Simulation summary

Q: What does HSE06 ΔSCF give for an O atom (bonded to 1 Si at 1.62 Å and 2 Sn at 2.10 to 2.19 Å; at the interface) in a stack of amorphous SiO2 on rutile SnO2(101) (remark: atoms' shifts narrowly missed their lab check; one small model of the interface)?
A: The core-level O 1s binding-energy shift (relative to the mean line inside the rutile SnO2) is 0.76 eV.

Task: estimate the r2SCAN meta-GGA result for the carbon-hydrogen pair ($\mathrm{C_{O}}$–$\mathrm{H_{i}}$) in bixbyite indium(III) oxide (space group No. 206) (charge -1, C1 symmetry, atom: the defect's H, with 1 C as neighbours).
Answer: on-site force constant along the stiffest axis (all other atoms fixed) 31.9 eV/Å², middle eigenvalue of the on-site force-constant matrix with all other atoms held fixed 3.08 eV/Å², self-force constant along the softest principal axis with the rest of the lattice frozen 1.49 eV/Å² and H − D isotopic difference in harmonic zero-point vibrational energy (ZPVE) 79 meV

Q: What does r2SCAN meta-GGA give for hydrogen at an interstitial site in tetragonal rutile stannic oxide (charge +1, Cs symmetry)?
A: The bond length r(H–O) in the defect centre is 0.987 Å, the H···O distance from the defect H atom to the nearest acceptor it points toward is 2.055 Å and the net μ$_{spin}$ is 0 μB.

Q: What does HSE06 hybrid DFT give for oxygen vacancy (V_O) close to the interface between amorphous ZrO$_{2}$ and amorphous SiO$_{2}$ (2.7 Å into the amorphous ZrO2 from interface 1, at a site bonded to 3 Zr) (remark: one site in one model)?
A: The net spin magnetic moment in charge state 0 is 0.00 μB and the shortest Zr-Zr distance across the vacancy in charge state 0 is 3.46 Å.

Task: estimate the ωB97M-V//ωB97X-D3(BJ) result for gaseous B(SiCl3)Cl2 (name: dichloro(trichlorosilyl)borane).
Answer: energy of the relaxed cation relative to the cation at the neutral geometry -0.77 eV and ΔE for anion relaxation from the neutral equilibrium structure -0.51 eV

Q: What does r2SCAN meta-GGA give for an O atom (bonded to 1 In, 1 Ga and 2 Zn; 3.15 Å from the defect) at interstitial H (charge +1; as a hydroxyl; nearest metals Zn at 2.4 Å, Zn at 2.5 Å, Zn at 2.6 Å, Zn at 2.8 Å and Zn at 2.9 Å) in In-Ga-Zn oxide (amorphous, 1:3:6 metal atomic ratio) (remark: such values missed their lab check; a learned potential made the glass; includes a lasting rearrangement of the glass)?
A: The ¹⁷O quadrupole coupling constant (C_Q) is 4.77 MHz and the η (EFG) is 0.55.

Q: What does optB88-vdW//r²SCAN+rVV10 give for the reaction N-[C4H8O]* + RuCp2 → N-Ru(C5H5)* + [C4H8O]C5H5* (RuCp2 = bis(cyclopentadienyl)ruthenium) at a full inhibitor layer of butanal (bound by butanal → C4H8O*; 0.9 per nm²) on amorphous Si3N4 with 4.3 NH2 and 4.3 NH per nm² (1.16 nm² cell) (remark: not checked against measurements; a higher saddle may lie on the way; from a constrained structure, not a true saddle; its edge-sharing tetrahedra may be unusually reactive; one patch of a glass that a learned potential made; the slab has a lower form)?
A: The ΔE$_{TS}$ (vs. separated reactants) is 2.64 eV and the activation barrier from the adsorbed state is 3.71 eV.

Q: What does r²SCAN-D4//ωB97X-D3(BJ) give for the gas-phase dissociative ionization e⁻ + TaO(OMe)2 → Ta(OMe)2⁺ + O + 2 e⁻ (remark: not checked against measurements; a ground state's spin is unsure)?
A: The thermodynamic energy threshold E$_{thr}$ at 0 K is 14.38 eV.

Q: What does r²SCAN ΔSCF on r²SCAN+rVV10 geometries give for a surface Zr atom (bonded to 8 O; 4.6 Å below the adsorbate-free surface's top heavy atom; one of 2 alike) beside reacted F2 (split into 2 × F (on Zr)) on pristine ($\bar{1}$11) facet of m-ZrO$_{2}$ (coverage 0.75 per nm²) (remark: its lab check passed, but had no case like this; its calibration, in a metal, may not carry over; other products may be lower; less sure for a transition metal in a compound)?
A: The Zr 3d5/2 core-level binding energy (CLBE, from the surface's pre-adsorption vacuum level, aligned to one measured peak) is 186.63 eV.

Task: estimate the ωB97M(2)//PBE0-D3(BJ) result for the gas-phase reaction GaMe2(OiPr) + H2O → GaMe(OH)(OiPr) + CH4 (remark: not checked against measurements).
Answer: ΔH_298K for the reaction -73.1 kJ/mol

Task: estimate the RPBE result for a single Cu adatom on the W(110) surface alloy with 25 at.% Mo in the outermost layer (remark: the same calculation in r2SCAN+rVV10 missed its lab check on metal adatoms; the added element's arrangement is assumed).
Answer: E$_{b}$ of the adatom relative to the free atom (negative = bound) -3.080 eV

Q: What does scalar-relativistic LDA give for an isolated neutral B–La atom pair (lowest electronic state found, spin-unrestricted) (remark: unlike r2SCAN's)?
A: The number of spin-up minus spin-down electrons with the atoms 0.15 Å apart is 0.00 and the number of spin-up minus spin-down electrons with the atoms 2 Å apart is 0.00.

Q: What does r²SCAN with HSE06 band edges give for Cl on Ge's site in diamond-cubic Ge (space group Fd-3m) (remark: an unsure finite-size correction; spin-orbit coupling matters here, and is left out; a charge may not be stable; not converged with the cell's size; this method missed its lab check)?
A: The charge-state transition level (0/−1) referenced to the VBM is 0.43 eV and the charge-state transition level (0/−1) under the CBM is 0.33 eV.

Task: estimate the r²SCAN+rVV10 result for the reaction H(g) + CH3* → CH2* + H2(g) (abstraction by a radical) at a surface C atom on otherwise H-covered diamond(001)-2×1 (a neighbouring C bears H, 1.01 nm² cell).
Answer: net Bader charge of the reacting C atom at the saddle point -0.07 e

Q: What does DFT-LDA give for vacancy-compensated Be-doped Pca2₁ HfO$_{2}$, Be on 3.12% of cation sites and vacancies on 1.56% of O sites ((111) film at 0% biaxial strain, one quasi-random Hf31BeO63 cell) (remark: not checked against measurements)?
A: The unit-cell dimension a is 5.189 Å, the lattice parameter b is 4.989 Å and the c is 4.978 Å.

Task: estimate the harmonic transition-state theory on RPBE//rev-vdW-DF2 result for bond scission in SiCl$_{2}$OCH(CH$_{3}$)$_{2}$* giving CH$_{3}$CH(CH$_{3}$)O* and SiCl$_{2}$* on C49-TiSi$_{2}$(021) terminated by Si atoms (lattice constants a < c < b).
Answer: log10 of the forward rate constant in s⁻¹ at 200 °C 9.2, log10 of the forward rate constant in s⁻¹ at 300 °C 10.0, log10 of the forward rate constant in s⁻¹ at 400 °C 10.5 and 300 °C reverse rate constant per site at unit coverages, log10(k/s⁻¹) 6.0

Q: What does B2GP-PLYP-D3(BJ)//ωB97X-D3(BJ) give for gas-phase NbF$_{2}$Cl$_{3}$ fragmenting into NbFCl$_{3}$ and atomic fluorine (remark: not checked against measurements)?
A: The bond cleavage energy at 0 K is 4.79 eV.

Q: What does B2GP-PLYP-D3(BJ)//ωB97X-D3(BJ) give for the gas-phase dissociative ionization e⁻ + Fe(CO)4(NCMe) → Fe(CO)4⁺ + MeCN + 2 e⁻ (NCMe: acetonitrile) (remark: not checked against measurements; the double hybrid and the other functionals disagree; a ground state's spin is unsure)?
A: The thermodynamic energy threshold E$_{thr}$ at 0 K is 9.96 eV.

Task: estimate the ωB97M-V//r²SCAN+rVV10 result for the ligand transfer F* + BCl3 → Cl* + BFCl2, which hands Cl to a top Al atom (originally bonded to 6 F; already with 2 Cl in place of as many F) on α-AlF3(01-12) at its sixfold site (1.92 nm² cell) (remark: r2SCAN+rVV10 missed its lab check on barriers; a higher saddle may lie on the way; the barrier may be largely the molecule's release from another site).
Answer: activation energy from the adsorbed state 2.78 eV, apparent activation barrier relative to the separated reactants 1.67 eV and reverse activation barrier relative to the adsorbed products 0.15 eV

Task: estimate the scalar-relativistic ωB97M-V result for an isolated neutral Rh–Cd atom pair (lowest electronic state found, relative to the separate atoms) (remark: not checked against measurements).
Answer: E$_{int}$ at R = 0.35 Å 8481.6 eV, E$_{int}$ at R = 0.4 Å 5819.7 eV, E$_{int}$ at R = 0.45 Å 4172.1 eV, E$_{int}$ at R = 0.5 Å 3091.6 eV, E$_{int}$ at R = 0.6 Å 1765.9 eV and E$_{int}$ at R = 0.7 Å 1011.5 eV

Task: estimate the r²SCAN+rVV10//rev-vdW-DF2 result for the reaction Mo(N(CH3)2)4* → Mo(CH3NCH2)(N(CH3)2)3* + H* on Mo(110) (remark: the same calculation in rev-vdW-DF2 missed its lab check).
Answer: E$_{TS}$ − E$_{IS}$, with the adsorbed reactant as initial state 0.44 eV and transition-state energy referenced to the vapor-phase reactant -3.97 eV

Q: What does r²SCAN-D4//ωB97X-D3(BJ) give for the gas-phase ion-pair formation e⁻ + Cu(acac) → Cu⁺ + acac⁻ + e⁻ (acac: acetylacetonato) (remark: not checked against measurements)?
A: The thermodynamic energy threshold E$_{thr}$ at 0 K is 9.04 eV.

Q: What does r2SCAN meta-GGA give for hafnia (space group No. 14) (baddeleyite structure, axes a < b < c, β = 100°, in tension along [100], other stresses relaxed)?
A: The volume strain ε$_{V}$ in tension at ε = 1% is 0.5 %, the volume strain ε$_{V}$ in tension at ε = 2.5% is 1.2 %, the volume strain ε$_{V}$ in tension at ε = 5% is 2.4 %, the volume strain ε$_{V}$ in tension at ε = 7.5% is 3.5 %, the volume strain ε$_{V}$ in tension at ε = 8.8% is 4.0 % and the volume strain ε$_{V}$ in tension at ε = 10% is 4.6 %.

Q: What does LAK on r²SCAN geometries give for an In atom (bonded to 7 O; to 6 O without the defect; 3.61 Å from the defect) at interstitial H (charge +1; as a hydroxyl; nearest metals In at 2.6 Å, In at 2.7 Å, In at 2.8 Å, Ga at 3.0 Å and In at 3.2 Å) in In-Ga-Zn oxide (amorphous, 10:1:1 metal atomic ratio) (remark: such values missed their lab check, which had only other elements; a learned potential made the glass)?
A: The QCC C_Q for In-115 is 147 MHz.

Task: estimate the HSE06 on r²SCAN geometries result for an H atom (neighbours In at 1.88 Å (which has 6 O), In at 1.91 Å (5 O); nearest O at 2.29 and 2.41 Å) at interstitial H (charge -1; as H on metal; nearest metals In at 1.9 Å, In at 1.9 Å, In at 2.5 Å, In at 2.8 Å and Zn at 3.3 Å) in In-Ga-Zn oxide (amorphous, 5:1:3 metal atomic ratio) (remark: such values missed their lab check, which had only other elements; a learned potential made the glass; usually not the lowest form at this charge).
Answer: nuclear quadrupole coupling constant C_Q of ²H 0.044 MHz and η (EFG) 0.55

Task: estimate the LAK on r²SCAN geometries result for an O atom (bonded to 2 In and 2 Ga; 3.97 Å from the defect) at interstitial H (charge +1; as a hydroxyl; nearest metals Ga at 2.3 Å, In at 2.8 Å, In at 2.9 Å, In at 3.2 Å and In at 3.3 Å) in amorphous InGaZnO4 of low density (5.53 g/cm³) (remark: such values missed their lab check; a learned potential made the glass).
Answer: ¹⁷O quadrupole coupling constant (C_Q) 3.72 MHz

Task: estimate the RPBE//rev-vdW-DF2 result for MoO$_{2}$(NH$_{3}$)(ad) → MoO(NH$_{3}$)(ad) + O(ad) on β-Mo$_{2}$N(001) (Mo/N-terminated).
Answer: E$_{TS}$ − E$_{IS}$, with the adsorbed reactant as initial state 1.45 eV

Q: What does scalar-relativistic ωB97M-V give for an isolated neutral Tc–Tl atom pair (lowest electronic state found, relative to the separate atoms) (remark: not checked against measurements)?
A: The E$_{int}$ at R = 0.9 Å is 453.7 eV and the E$_{int}$ at R = 1 Å is 284.4 eV.

Task: estimate the RPBE-D3//r²SCAN+rVV10 result for the CF$_{2}$ molecule adsorbed on an amorphous Si$_{2}$N$_{2}$O surface bearing 1.7 NH$_{2}$, 3.4 OH and 3.4 NH per square nanometer (coverage 0.85 per nm², reacted: its C on 1 N and 1 Si, inserted into a surface bond, and in the surface 1 Si-N bond opened) (remark: not checked against measurements; one small patch, and a learned potential made the glass; the surface is metastable, as it has a lower form; other products may be lower).
Answer: adsorption energy of the reacted state relative to the gas-phase molecule (negative if exothermic) -1.84 eV

Q: What does r²SCAN + Boltzmann transport with a constant mean free path give for antifluorite dirhodium phosphide (r2SCAN structure) (remark: this method missed its lab check)?
A: The apparent carrier density 1/(e·abs(⟨R$_{H}$⟩)) at 295 K is 2.55 ×10²² cm⁻³ and the Hall mobility at 295 K divided by the mean free path in nm is 2.55 cm² V⁻¹ s⁻¹.

Task: estimate the transition-state theory on r²SCAN+rVV10 result for the reaction [C5H7O2]* + Ru(PhEt)(Et-chd) → [C5H7O2]Ru(PhEt)* + Et-chd (Ru(PhEt)(Et-chd) = (1-ethyl-1,4-cyclohexadiene)(ethylbenzene)ruthenium) at a full inhibitor layer of acetylacetone (enol) (bound by Hacac → C5H7O2* + ½ H2; 2.5 per nm²), less one molecule per cell, on bare ruthenium(0001) (1.57 nm² cell, gas at 10 Pa) (remark: not checked against measurements; from a constrained structure, not a true saddle; other bonds change too; the constraint may raise the top; the true top may be higher; with estimated vibrations).
Answer: log10 of the net rate per site in s⁻¹ at 150 °C, ignoring competing reactions -12.7, log10 of the net rate per site in s⁻¹ at 250 °C, ignoring competing reactions -10.3 and log10 of the net rate per site in s⁻¹ at 350 °C, ignoring competing reactions -8.6

Task: estimate the PBEsol ΔSCF on r²SCAN+rVV10 geometries result for an N atom (in a molecule with no bond to the surface; bonded to 2 C and Si; accepting an H bond from O) of intact adsorbed SiH3(NiPr2) on SiO$_{2}$ (amorphous, 4.1 surface OH per nm²) (coverage 0.69 per nm²) (remark: its lab check passed, but had no case like this; one small patch, and a learned potential made the glass; the surface is metastable, as it has a lower form; at best metastable, as a reacted form is lower).
Answer: N 1s core-level binding energy (CLBE, from the surface's pre-adsorption vacuum level, aligned to one measured peak) 404.50 eV